Calculations on LaNi4Si2 (I4/mcm) with hybrid DFT (HSE06) yield a density of states within about 0.4 eV of the Fermi energy of 0.418 states/eV per atom. Calculations on Si substituting for As (site 3 of 3) in U2Cu2As3O (P4/nmm) (8.33% Si) with DFT-PBEsol yield a density of states within about 0.4 eV of the Fermi energy of 1.353 states/eV per atom, an electron spin polarization in an energy window around E_F of 80.04 %, a cell spin magnetic moment of 15.62 Bohr magnetons and a highest spin moment of any atom of 1.708 Bohr magnetons. With DFT (r2SCAN), we obtain for As(In) (q = 0) in La5In2As (I4/mcm) (32-atom supercell) a density of states within about 0.4 eV of the Fermi energy of 0.923 states/eV per atom. With hybrid DFT (HSE06), we obtain for Va(Mg) (q = 0) in MgYScAl (F-43m) (32-atom supercell) a density of states within about 0.4 eV of the Fermi energy of 0.522 states/eV per atom. With DFT-PBEsol, we obtain for Co(Zn) (q = 0) in MnRhCoZn (F-43m) (32-atom supercell) a density of states within about 0.4 eV of the Fermi energy of 1.017 states/eV per atom, an electron spin polarization in an energy window around E_F of 31.93 %, a cell spin magnetic moment of 31.75 Bohr magnetons and a highest spin moment of any atom of 2.970 Bohr magnetons. With TASK, we obtain for P(C) (site 5 of 6) in Ta3MoSi2C6 (P3m1) (site fraction 1/24) a density of states within about 0.4 eV of the Fermi energy of 0.349 states/eV per atom. Calculations on Ta3Mn7FeAl (P3m1) with DFT-PBEsol yield a density of states within about 0.4 eV of the Fermi energy of 1.195 states/eV per atom, an electron spin polarization in an energy window around E_F of -0.02 % and a highest spin moment of any atom of 0.578 Bohr magnetons. Calculations on Va(Sc) (q = 0) in ScRhNi4 (F-43m) (24-atom supercell) with HISS (remark: doubtful: the cells may be in different spin or electronic states, so their differences needn't come from the stated change) yield a density of states within about 0.4 eV of the Fermi energy of 0.356 states/eV per atom, an electron spin polarization in an energy window around E_F of -34.76 %, a cell spin magnetic moment of 14.95 Bohr magnetons and a highest spin moment of any atom of 0.966 Bohr magnetons. Calculations on Ag(Ta) in TaIrSi (Pnma) (site fraction 1/8) with DFT (r2SCAN) yield a density of states within about 0.4 eV of the Fermi energy of 0.370 states/eV per atom. Calculations on Co substituting for Ti in TiAl2 (I41/amd) (1 in 8) with DFT (r2SCAN) yield a density of states within about 0.4 eV of the Fermi energy of 0.450 states/eV per atom, an electron spin polarization in an energy window around E_F of -6.52 %, a cell spin magnetic moment of 1.372 Bohr magnetons and a highest spin moment of any atom of 1.134 Bohr magnetons. Calculations on Pd(Y) (8-fold site) in Mn5Si3-type Y5Si3 (dopant: Pd, 10%) with SG4 yield a density of states within about 0.4 eV of the Fermi energy of 0.680 states/eV per atom. Calculations on Nb2CN (P3m1) with DFT (r2SCAN) yield a density of states within about 0.4 eV of the Fermi energy of 0.380 states/eV per atom. With hybrid DFT (HSE06), we obtain for Va(Ca) (q = 0) in CaScGa (P4/nmm) (24-atom supercell) a density of states within about 0.4 eV of the Fermi energy of 0.627 states/eV per atom. With DFT (LDA), we obtain for Co(Zr) (q = 0) in ZrCo5 (F-43m) (24-atom supercell) a density of states within about 0.4 eV of the Fermi energy of 1.422 states/eV per atom, an electron spin polarization in an energy window around E_F of -64.98 %, a cell spin magnetic moment of 30.54 Bohr magnetons and a highest spin moment of any atom of 1.784 Bohr magnetons. With HSEsol, we obtain for Va(Cd) (q = 0) in Cs2AuCdO (P-1) (30-atom supercell) a density of states within about 0.4 eV of the Fermi energy of 0.097 states/eV per atom. Calculations on CuAl2Se4 (I-42m) with DFT (r2SCAN) yield a density of states within about 0.4 eV of the Fermi energy of 0.510 states/eV per atom. With DFT-PBEsol, we obtain for La(Sr) in Sr3Pt (P312) (site fraction 1/18) a density of states within about 0.4 eV of the Fermi energy of 0.658 states/eV per atom. Calculations on Co2Pt2Ni5 (C2/m) with rMS-RPBEl yield a density of states within about 0.4 eV of the Fermi energy of 1.001 states/eV per atom, an electron spin polarization in an energy window around E_F of -62.99 % and a highest spin moment of any atom of 1.975 Bohr magnetons. With DFT-PBEsol, we obtain for MnB (manganese monoboride) (I41/amd) a density of states within about 0.4 eV of the Fermi energy of 0.745 states/eV per atom, an electron spin polarization in an energy window around E_F of 25.84 % and a highest spin moment of any atom of 1.546 Bohr magnetons. Calculations on Va(Sn) (q = 0) in La3IrNi2Sn3 (P31m) (27-atom supercell) with r2SCAN+SOC yield a density of states within about 0.4 eV of the Fermi energy of 0.542 states/eV per atom. With vdW-DF2, we obtain for B(i) (q = 0) in W3RhB3 (Cmcm) (42-atom supercell) a density of states within about 0.4 eV of the Fermi energy of 0.396 states/eV per atom. With DFT-PBEsol, we obtain for ScIn3Bi2O4 (Amm2) a density of states within about 0.4 eV of the Fermi energy of 0.252 states/eV per atom and a largest normal-mode wavenumber at the simulation cell's Brillouin-zone center of 635.7 cm-1. With DFT (r2SCAN), we obtain for Hf5CuSb3 (P63/mcm) a density of states within about 0.4 eV of the Fermi energy of 0.505 states/eV per atom. With rMS-RPBEl, we obtain for YCu3O4 (Pm-3n) a density of states within about 0.4 eV of the Fermi energy of 0.387 states/eV per atom. With DFT (r2SCAN), we obtain for Fe(Co) in CoCrP2 (P21/m) (dopant: Fe, 25%) a density of states within about 0.4 eV of the Fermi energy of 0.686 states/eV per atom. With DFT (r2SCAN), we obtain for Ta(Nb) in NbVMo6 (P4/mmm) (site fraction 1/4) a density of states within about 0.4 eV of the Fermi energy of 0.511 states/eV per atom. Calculations on Va(Sr) (q = 0) (next to 6 Au, 3 Ga and 3 Mg) in Sr3Mg2Au4Ga2 (P-3m1) (44-atom supercell) with optB88-vdW yield a density of states within about 0.4 eV of the Fermi energy of 0.495 states/eV per atom. Calculations on RuCo7Si8 (R3) with DFT (r2SCAN) yield a density of states within about 0.4 eV of the Fermi energy of 0.514 states/eV per atom. Calculations on Y3Ru2In (P4/mmm) with r2SCAN+SOC yield a density of states within about 0.4 eV of the Fermi energy of 0.494 states/eV per atom. With DFT (r2SCAN), we obtain for Ru2CoPtAl4 (Cmmm) a density of states within about 0.4 eV of the Fermi energy of 0.382 states/eV per atom, an electron spin polarization in an energy window around E_F of -3.47 % and a highest spin moment of any atom of 0.896 Bohr magnetons. Calculations on a neutral Hf-on-V antisite (4-fold site) in HfV6P4 (P-6m2) (33-atom cell) with DFT (r2SCAN) yield a density of states within about 0.4 eV of the Fermi energy of 0.767 states/eV per atom. Calculations on Sn(Ti) in TiS (titanium monosulphide) (P-6m2) (site fraction 1/18) with DFT-PBEsol yield a density of states within about 0.4 eV of the Fermi energy of 0.361 states/eV per atom.